formula  case  theory  remark  E<sub>a</sub> from the adsorbed state [eV]  energy of the transition state relative to the isolated reactants [eV]  backward reaction barrier [eV]  overall barrier height, max(E<sub>j</sub> − E<sub>i</sub>) for state j after state i [eV]
bare rutile TiO2(110)  ligand transfer O* + SOCl2 → O-SOCl* + Cl*, which hands Cl to a top Ti atom (originally bonded to 5 O), 1.15 nm² cell  ωB97M-V//r²SCAN+rVV10  not checked against measurements; sensitive to the slab's thickness  0.50  -0.61  1.72  0.50